At the HSE06 level, Fe on Ga's site next to a vacancy of N in wurtzite GaN (P63mc) (net spin 5 μB at charge +3 and 4 μB at charge +2, in a metastable form at charge +3) (remark: one charge would lose its carrier to a band; such values missed their lab check) shows a ΔE_rel at q = +3, initial geometry q = +2 of 0.43 eV, a Huang–Rhys factor in charge state +3, starting from the geometry of charge state +2 of 12, a ħω_eff, charge state q = +3, along the +3/+2 configuration coordinate of 27 meV, a ΔE_rel at q = +2, initial geometry q = +3 of 0.43 eV, a Huang–Rhys factor in charge state +2, starting from the geometry of charge state +3 of 12 and a ħω_eff, charge state q = +2, along the +3/+2 configuration coordinate of 27 meV.

At the rev-vdW-DF2 level, the band of the bend of OH bonded to two Hf (the 4th highest in wavenumber of 4 such; one mode per cell) at the reacting site after the step O-H* + RuCp2 → O-Ru(C5H5)* + CpH on hydroxylated monoclinic HfO2(-111) with terminal and bridging OH densities of 2.3 and 2.3 nm⁻² respectively (1.3 nm² per periodic cell) (remark: such values missed their lab check in r2SCAN+rVV10; the product may have lower forms) shows a harmonic wavenumber of 720 cm^-1.

At the PBEsol ΔSCF on r2SCAN+rVV10 geometries level, an O atom (bonded to C; one of 3 alike) of intact adsorbed dicobalt hexacarbonyl tert-butylacetylene on clean (0001)-oriented α-Al2O3 surface (adsorbed at an areal density of 0.73/nm²) (remark: its lab check passed, but had no case like this; a bond of the surface opens; less sure, as electrons probably drifted into a level that the hole pulls down) shows an O 1s binding energy (referenced to the vacuum level of the adsorbate-free surface, calibrated to one measured line) of 539.38 eV and an O 1s binding energy shift relative to the substrate peak of 3.92 eV.

According to transition-state theory with Eckart tunneling on r2SCAN-D4//ωB97X-D3(BJ), the gas-phase protolysis Si(CH3)(N(CH3)2)(NH2)2 + NH3 → Si(N(CH3)2)(NH2)3 + CH4 (remark: the same calculation in ωB97M-V missed its lab check on rates) has a log₁₀ of the rate coefficient in cm³ molecule⁻¹ s⁻¹ at 100 °C in the high-pressure limit of -38.0, a log₁₀ of the rate coefficient in cm³ molecule⁻¹ s⁻¹ at 200 °C in the high-pressure limit of -33.1, a log₁₀ of the rate coefficient in cm³ molecule⁻¹ s⁻¹ at 300 °C in the high-pressure limit of -29.7 and a log₁₀ of the rate coefficient in cm³ molecule⁻¹ s⁻¹ at 400 °C in the high-pressure limit of -27.4.

At the RPBE//rev-vdW-DF2 level, the reaction SiClN(CH3)2* → SiN(CH3)2* + Cl* on Sc/Si-terminated ScSi(010) (axes c < a < b) (remark: the saddle is mainly another motion than the bond's breaking) shows a reaction barrier measured from the adsorbed reactant of 0.02 eV.

According to harmonic transition-state theory on RPBE//rev-vdW-DF2, the formation of AlH2* and Me-amd* from AlH2(Me-amd)* on the RuAl(110) surface terminated by aluminum and ruthenium (Me-amd: N,N'-dimethylacetamidinate) (remark: only an estimate, as no saddle converged; further bonds break past the saddle) has a log10 of the forward rate constant in s⁻¹ at 200 °C of -19.3, a log10 of the forward rate constant in s⁻¹ at 300 °C of -14.2, a log10 of the forward rate constant in s⁻¹ at 400 °C of -10.7, a lg(k_rev/s⁻¹) at 300 °C, site-normalised, unit coverages of -0.1 and a log10 of the reactive uptake coefficient per gas-surface collision at T = 300 °C of -5.0.

At the LDA level, ZrO2 + 12.5 at.% Eu (cation basis), orthorhombic Pbca, antipolar, with 3.12% of O sites empty to balance the dopant charge (stress-free, Zr28Eu4O62 SQS supercell, one configuration) (remark: not checked against measurements; a more distorted form of the stress-free polar phase is lower) shows an energy relative to the polar orthorhombic Pca2_1 phase of -18.1 meV per formula unit.

According to GGA-PBEsol, the band of the Si-O stretch of OH bonded to Si (mixed with the bend of OH bonded to Si; motion of the slab's own bonds; the higher in wavenumber of 2 such; one mode per cell) at the reacting site before the step O-SiMe3* + SiH(NMe2)3 → O-SiH(NMe2)2* + SiMe3(NMe2) (earlier: SiMe3(NMe2) binds at O-H and loses NMe2 as HNMe2) on α-cristobalite SiO2(101) slab bearing 4.9 single silanols (≡Si-OH) per square nanometer of surface (1.6 nm² per periodic cell) (remark: not checked against measurements) has an IR intensity per cell with the field normal to the surface of 0.0 km/mol.